DFT results

Ti₄CuAl intermetallic in P4/mmm, tetragonal by LDA (VWN) -> electronic DOS in a window of about ±0.2 eV centered on the Fermi energy 0.914 states/eV per atom
hafnium iridium silicide Hf₂IrSi₂ in P4/mbm, tetragonal, +3% [100]/[001] shear strain by LDA -> electronic DOS in a window of about ±0.2 eV centered on the Fermi energy 0.424 states/eV per atom
BaCuZn₃ intermetallic in Pm3̄m, cubic, in the unit cell of BaPtZn₃ by PBEsol -> electronic DOS in a window of about ±0.2 eV centered on the Fermi energy 0.621 states/eV per atom, G_VRH 21.44 GPa, VRH Young's modulus 53.66 GPa, second-order elastic constant C11 98.24 GPa, second-order elastic constant C12 4.83 GPa, second-order elastic constant C44 11.96 GPa
La₄Co₂ZnCd₂ intermetallic in Pm, monoclinic, +1.5% (001) biaxial strain by PBEsol -> electronic DOS in a window of about ±0.2 eV centered on the Fermi energy 0.806 states/eV per atom, strain-induced change in total energy 2.039 meV per atom, mean in-plane stress (negative in compression) 1.011 GPa
HfAlGe in Cmcm by LAK -> electronic DOS in a window of about ±0.2 eV centered on the Fermi energy 0.400 states/eV per atom
W₃Ir intermetallic in Pm3̄n, cubic by HSE06 -> electronic DOS in a window of about ±0.2 eV centered on the Fermi energy 0.588 states/eV per atom
Si₅C₂Ge₃ in R3m, rhombohedral, +6.75% [112̄0]/[11̄00] shear strain by PBEsol -> electronic DOS in a window of about ±0.2 eV centered on the Fermi energy 0.177 states/eV per atom, strain-induced change in total energy 10.74 meV per atom, τ_shear 3.198 GPa
LaPtGeSi in Cmcm by r2SCAN -> electronic DOS in a window of about ±0.2 eV centered on the Fermi energy 0.320 states/eV per atom
Zr₂BAs in Cmcm, orthorhombic by r2SCAN -> electronic DOS in a window of about ±0.2 eV centered on the Fermi energy 0.361 states/eV per atom, G_VRH 88.25 GPa, VRH Young's modulus 215.1 GPa, Poisson's ratio from the Hill-averaged bulk and shear moduli 0.218, longitudinal wave velocity of the polycrystalline aggregate 6.103 km s⁻¹, polycrystalline shear wave velocity 3.663 km s⁻¹
MoNi₃ intermetallic in Pmmn, orthorhombic by SOGGA11 -> electronic DOS in a window of about ±0.2 eV centered on the Fermi energy 0.817 states/eV per atom
Sc₄AuCu₂Ga intermetallic in R3̄m, rhombohedral by r2SCAN+SOC -> electronic DOS in a window of about ±0.2 eV centered on the Fermi energy 0.641 states/eV per atom
NiCoAl4 in P3m1 by LDA (remark: doubtful) -> electronic DOS in a window of about ±0.2 eV centered on the Fermi energy 0.496 states/eV per atom